DFT results

DFT (PBEsol) run on In2AlP2As [I-4m2] finished: formation energy per atom = -0.30 eV per atom